Calculated properties

wet-etch step in which aqueous F⁻ breaks the Hf-O bond of the HfO$_{2}$ cluster model Hf(OH)$_{3}$-OHf(OH)$_{3}$, 6 additional explicit H₂O, etchant at 1 mol L⁻¹, path starting with binding of the new group at the metal center by ωB97M-V/SMD//B3LYP-D4 (remark: this method missed its lab check; includes the metal's uptake of water; the metal may hold too few waters; forms with a further bridge, which can be much lower, were left out) -> Gibbs free energy of the reactant complex relative to the separated reactants at 25 °C -125.1 kJ mol⁻¹, ΔG of TS1 for Hf-F bond formation at 25 °C with respect to the separate reactants -95.0 kJ mol⁻¹, free energy at 25 °C of the intermediate with the bond unbroken and a new non-aqua ligand on the metal centre, relative to the isolated reactants -152.2 kJ mol⁻¹, Gibbs energy at 25 °C of the second transition state, where the hafnium–oxygen bond breaks, referenced to infinitely separated reactants -104.8 kJ mol⁻¹, ΔG of the product complex vs. separated reactants (25 °C) -140.2 kJ mol⁻¹
non-crystalline InGaZnO$_{4}$, Ga atom (bonded to 4 O; 2.88 Å from the defect) at an O vacancy with one H 2.7 Å away (charge -1; as H on metal; the missing O was bonded to 1 In and 2 Zn; the metals nearest to the vacant site are Zn at 1.2 Å, Zn at 1.8 Å, In at 2.3 Å, Ga at 2.9 Å and Ga at 2.9 Å) by DFT-r2SCAN (remark: not checked against measurements; a learned potential made the glass; metals trap two of the electrons, and in HSE06 such forms are almost never as stable as charge +1; without the cell's charged background, about 0.2 eV higher per unit of positive charge; with the core hole its sign may differ) -> initial-state contribution to the Ga 1s binding energy shift from the average over Ga atoms in the defect-free film 0.17 eV, Ga 1s binding energy shift in the initial-state approximation, relative to the same atom without the defect 0.16 eV
lanthanum-doped ZrO$_{2}$ in the polar Pca2_1 phase, La on 6.25% of cation sites with compensating V_O on 1.56% of O sites, (001) film, -1% biaxial strain, Zr$_{30}$La$_{2}$O$_{63}$ SQS cell, homogeneous polarization switching with polar and spacer layers interchanged by HSE06 on r2SCAN+rVV10 geometries -> calculated VBM–CBM gap (at the transition state) 5.10 eV
ferroelectric orthorhombic Hf$_{0.5}$Zr$_{0.5}$O$_{2}$ (space group Pca21) with 3.12% of the anion sites occupied by N and 3.12% by F, unstressed, disorder represented by a single Hf$_{16}$Zr$_{16}$O$_{60}$N$_{2}$F$_{2}$ quasirandom cell by DFT-HSE06 (remark: not checked against measurements) -> calculated VBM–CBM gap (counting any defect levels) 5.35 eV
clean Ni(111) slab, etch step CH3F(g) → CH3 (on 3 Ni) + F (on 3 Ni) (CH3F breaking its C-F bond), surface unit cell of 0.83 nm² by RPBE//r2SCAN+rVV10 (remark: not checked against measurements) -> activation barrier relative to the adsorbed state 1.26 eV, energy of the transition state relative to the isolated reactants 1.51 eV, transition-state energy relative to the final state, E$_{TS}$ − E$_{FS}$ 1.67 eV, effective barrier, defined as the largest rise from any state to a later state 1.51 eV
O-covered Mo(110) (0.50 ML, threefold sites, 2×1), N atom (in C9H24N3Zr; bonded to 2 C and Zr, and to 2 Mo of the surface) of reacted Zr(NEtMe)4 (split into C9H24N3Zr (on Mo and O) and C3H8N (on Mo)), coverage 0.55 × 10¹⁴ cm⁻² by PBEsol ΔSCF on r2SCAN+rVV10 geometries (remark: not checked against measurements; other products may be lower) -> core-level N 1s binding-energy shift (relative to N bonded to 2 C and Zr in gaseous Zr(NEtMe)4, after adding the adsorbate-free surface's work function) 1.06 eV
rock-salt magnesium monoxide, B substitutional on Mg adjacent to a Na substitutional on Mg (BMg–NaMg), charge +1, spin 1/2, about C1 symmetry, nucleus: Mg with 6 O at 2.05 to 2.15 Å, 2.15 Å from the atom with the most spin by PBEsol on HSE06 geometries (remark: the isotropic part lacks core polarization) -> A$_{iso}$(²⁵Mg) 2.04 MHz, axial component b of the ²⁵Mg hyperfine tensor (A$_{∥}$ = A$_{iso}$ + 2b) -0.17 MHz
sapphire (aluminum(III) oxide), Si substitutional on Al adjacent to a Zn substitutional on Al (SiAl–ZnAl), charge +1, spin 1/2, about C1 symmetry, nucleus: O with 3 Al at 1.87 to 1.94 Å and 1 Zn at 2.06 Å, 2.56 Å from the atom with the most spin by DFT-HSE06 -> isotropic ¹⁷O HFCC -28.8 MHz, anisotropic ¹⁷O hyperfine coupling constant b (A∥ = a + 2b) -34.1 MHz, eQV_zz/h at the ¹⁷O nucleus -3.85 MHz, asymmetry of the EFG tensor 0.88, local spin population from Voronoi analysis 0.202 electrons, s-orbital spin population in the atom's PAW sphere 0.005 electrons
beta-trisilicon tetranitride, K substitutional on Si (KSi), defect charge -3, off-center K resembling an interstitial next to a vacancy, scattering by free carriers excluded, 1e20 defects per cm³ by r2SCAN + T-matrix and Boltzmann transport (remark: this method missed its lab check on dopants that give free carriers; the defect's scattering is probably a little low; this method makes the pure crystal's conductivity far too high; rough, as a distortion around the defect is nearly unstable) -> mean phonon-defect scattering rate τ⁻¹ at 2 THz from the force-constant perturbation V$_{K}$ alone 1.4 ns⁻¹, mean phonon-defect scattering rate τ⁻¹ at 3 THz from the force-constant perturbation V$_{K}$ alone 29 ns⁻¹, mean phonon-defect scattering rate τ⁻¹ at 4 THz from the force-constant perturbation V$_{K}$ alone 42 ns⁻¹, mean phonon-defect scattering rate τ⁻¹ at 6 THz from the force-constant perturbation V$_{K}$ alone 190 ns⁻¹, mean phonon-defect scattering rate τ⁻¹ at 8 THz from the force-constant perturbation V$_{K}$ alone 240 ns⁻¹, mean phonon-defect scattering rate τ⁻¹ at 12 THz from the force-constant perturbation V$_{K}$ alone 210 ns⁻¹
bare (0001) surface of θ-TaN ending in an Ta layer, ordered monolayer of the amine C8H19N (R-NH2 → RNH2*, R = octyl), 5.38 × 10¹⁴ molecules/cm², 2 per cell by BEEF-vdW on rev-vdW-DF2 geometries (remark: this kind of calculation missed its lab check; such changes were mostly too negative) -> work-function modification Δϕ due to the coating -3.10 eV
cubic diamond (carbon), Fe on a lattice site (FeC), energetically preferred configuration in each charge state by DFT-HSE06 -> relaxation volume ΔV$_{rel}$ of the 0 charge state 7.7 Å3, dE_f/dε for biaxial strain in the (001) plane, tension positive, q = 0 -401 meV/%, dE_f/dε (uniaxial stress ∥ [110], tensile ε > 0, q = 0) -198 meV/%
otherwise chlorine-terminated Ge(001) 2x1 surface, reaction GeH2(g) → GeH2* (addition to dangling bonds; the Ge atom bridges the two sites) at the two atoms of one dimer (bare Ge and bare Ge), surface cell area 2.56 nm² by HSE06-D3(BJ)//r2SCAN+rVV10 with a ωB97M-V cluster correction (remark: not checked against measurements) -> energy of reaction, from isolated reactants to product -2.48 eV
a-InZnO (In:Zn = 5:1), O atom (bonded to 2 In and 2 Zn; 3.04 Å from the defect) at an O vacancy (charge +2; the missing O was bonded to 2 In and 1 Zn; nearest metals Zn at 2.1 Å, In at 2.5 Å, In at 2.5 Å, Zn at 2.6 Å and In at 3.4 Å) by LAK on r2SCAN geometries (remark: such values missed their lab check; a learned potential made the glass) -> oxygen-17 quadrupolar coupling C_Q -2.91 MHz
a-InZnO (In:Zn = 1:2), O atom (bonded to 1 In and 3 Zn; 2.70 Å from the defect) at an O vacancy with one H 3.9 Å away (charge -1; as H on metal; the missing O was bonded to 1 In and 3 Zn; the metals nearest to the vacant site are In at 1.7 Å, Zn at 1.8 Å, In at 2.4 Å, In at 2.5 Å and Zn at 3.2 Å) by LAK on r2SCAN geometries (remark: such values missed their lab check; a learned potential made the glass; it may ionize in a larger cell; metals trap two of the electrons, and in HSE06 such forms are almost never as stable as charge +1; includes a lasting rearrangement of the glass) -> oxygen-17 quadrupolar coupling C_Q -1.94 MHz
threefold-coordinated Ge site (two Ge neighbors, one O neighbor) with Cl added to its dangling bond near the Al$_{2}$O$_{3}$/Ge(001) boundary, 0.2 Å inside the Ge from interface 2, where its bottom (001) surface meets Al$_{2}$O$_{3}$ by DFT-HSE06 (remark: one site in one model; the site was built around H, so may be tight; a lower structure may be missing; not checked against measurements) -> energy gain on capture of a free Cl atom (positive if bound) without change of the charge state 0 1.86 eV, energy gain on capture of a free Cl atom (positive if bound) without change of the charge state -1 1.12 eV, BE relative to gas-phase atomic Cl (E$_{F}$ − E$_{V}$ = 0 in Ge, positive = favorable binding) 1.50 eV, chlorine binding energy referenced to the free atom for a Fermi level in the middle of the germanium band gap (positive when bound) 1.68 eV, energy gained on binding a free chlorine atom when the Fermi level lies at the conduction band minimum of germanium 1.35 eV
orthorhombic BePd$_{3}$ (Cmcm, no. 63) by r2SCAN with spin–orbit coupling + Boltzmann transport (remark: the same calculation in r2SCAN missed its lab check) -> ρ$_{ph}$ along the a axis at 673 K 9.31 μΩ·cm, b-axis phonon-limited resistivity at 673 K 14.3 μΩ·cm, phonon-limited electrical resistivity along c at 673 K 19.3 μΩ·cm, directionally averaged electron-phonon resistivity at 673 K 13.1 μΩ·cm
polar o-Hf$_{0.5}$Zr$_{0.5}$O$_{2}$ co-doped on the cation sublattice with Zn (3.12%) and W (3.12%), no applied stress, random alloy modelled by one Hf$_{15}$Zr$_{15}$ZnWO$_{64}$ SQS, single-domain, axis convention: 1 the longest axis, 3 parallel to P on the fluorite-referenced branch by DFT-PBEsol (remark: not checked against measurements) -> d$_{33}$ -2.2 pm/V, d$_{31}$ -4.3 pm/V, d$_{32}$ -2.2 pm/V, d$_{15}$ -3.6 pm/V, d$_{24}$ 8.3 pm/V, d$_{33}$,f of a substrate-clamped film along the c axis -4.22 pm/V
GaF$_{3}$(01$\bar{1}$2) with a single GaF$_{3}$ unit added, reaction Ga* + 3 F* + 2 CH3OH(g) → GaF(OCH3)2(g) + 2 HF(g) at the added Ga atom (originally bonded to 6 F), surface unit cell of 2.01 nm² by HSE06-D3(BJ)//r2SCAN+rVV10 (remark: r2SCAN+rVV10 missed its lab check on which materials etch) -> overall ΔE per removed atom 2.94 eV
hexagonal La2O3 (P-3m1), Sb on La's site, net spin 0 μB at charge +2 and 1 μB at charge +1, in a metastable form at charge +1 by DFT-r2SCAN (remark: one charge is never the lowest (negative U); one vibration describes it poorly; from an extrapolated curve; such values missed their lab check) -> dimensionless Huang–Rhys coupling constant S for the defect relaxing in charge state +1 from its charge +2 geometry 66
Cl loss from cyclic CH(SiCl$_{3}$)CHCHCHCH* to cyclic CH(SiCl$_{2}$)CHCHCHCH* and adsorbed Cl on Si-terminated Mo$_{5}$Si$_{3}$(110) by rev-vdW-DF2 (remark: not checked against measurements) -> reaction energy with each species adsorbed separately -1.26 eV
monoclinic hafnium(IV) oxide, Lu substitutional on Hf adjacent to a W substitutional on Hf (LuHf–WHf), energetically preferred configuration in each charge state by DFT-r2SCAN (remark: the supercell may bias an open shell's anisotropy; not checked against measurements) -> slope of defect formation energy vs. (001) biaxial tensile strain, charge state -1, Fermi level at VBM -74 meV/%, strain coefficient of the formation energy for uniaxial stress along [100], tension positive, charge state q = -1, E$_{F}$ = VBM -63 meV/%
the gas-phase protolysis ZrCl4 + (CH3)2NNH2 → Zr(CH3N(CH3)NH)Cl3 + HCl by CCSD(T)//ωB97X-D3(BJ) (remark: the same calculation in ωB97M-V missed its lab check on activation energies; its basis overbinds saddles with such heavy atoms, so the barrier is probably too low) -> enthalpic barrier at 298 K from infinitely separated reactants along the singlet reaction path -0.8 kJ mol⁻¹
an O vacancy near the interface of amorphous Al2O3 on amorphous SiO2, 2.6 Å into the amorphous Al2O3 from interface 1 by HISS (remark: one site in one model; a nearby site is lower; a lower state of another sort isn't counted; a lower structure may be missing; the same calculation in HSE06 missed its lab check) -> (+2/+1) charge transition level above the VBM of amorphous Al$_{2}$O$_{3}$ 3.51 eV
amorphous Ga2O3, O atom (bonded to 3 Ga; 2.90 Å from the defect) at interstitial H (charge -1; as H on metal; nearest metals Ga at 1.6 Å, Ga at 1.8 Å, Ga at 2.8 Å, Ga at 2.8 Å and Ga at 3.0 Å) by LAK on r2SCAN geometries (remark: such values missed their lab check; a learned potential made the glass; usually not the lowest form at this charge; includes a lasting rearrangement of the glass) -> oxygen-17 quadrupolar coupling C_Q 5.63 MHz